{"compound": "N2NbTa", "space_group": "C2", "system": "uniaxial strain ε = -3.6% along [100]", "method": "DFT-PBE", "remark": "doubtful", "electron effective mass m* [m_0]": 0.48}
{"compound": "theta-alumina", "system": "uniaxial strain ε = -1% along [001]", "method": "DFT-PBEsol", "electron effective mass m* [m_0]": 0.37}
{"compound": "AlGa4InN6", "space_group": "P3m1", "system": "uniaxial strain ε = -3% along [0001]", "method": "revPBE", "electron effective mass m* [m_0]": 0.18}
{"compound": "Cd2SSe", "space_group": "P3m1", "system": "+1.5% [11-20] uniaxial strain, lateral dimensions fixed", "method": "DFT-PBEsol", "electron effective mass m* [m_0]": 0.08}
{"compound": "CdPTe3", "space_group": "C2/m", "system": "+2.4% biaxial strain in the (001) plane", "method": "PBE+D3(BJ)", "electron effective mass m* [m_0]": 0.35}
{"compound": "tetragonal cesium lead iodide", "method": "DFT (r2SCAN)", "electron effective mass m* [m_0]": 0.20}
{"compound": "O6PbSn2Sr", "space_group": "I-42m", "system": "uniaxial strain ε = -0.5% along [110]", "method": "DFT-PBE", "electron effective mass m* [m_0]": 0.44}
{"compound": "BrCsI2Sn perovskite", "space_group": "P4/mmm", "system": "+1.5% biaxial strain in (001), no Poisson relaxation", "method": "DFT-PBEsol", "remark": "doubtful: the gap is so narrow that the bands may be inverted", "electron effective mass m* [m_0]": 0.06}